## C12Cl8N4Se2 (C2/m, no. 12)
rVV10 results
formation energy: 0.2 eV per atom

## Bi2In2Sb2Te9 (C2/m)
PET-OMAD-S (machine-learned potential) results
remark: doubtful: it includes the strain energy of another functional's geometry
formation energy: -0.2 eV per atom

## Al4CuCo5WTi (Pmmm, no. 47)
DFT (PBEsol) results
formation energy: -0.4 eV per atom

## WGa12 (Im-3)
BEEF-vdW results
remark: doubtful: this method may have relaxed the cell to another structure than the given one
formation energy: 0.0 eV per atom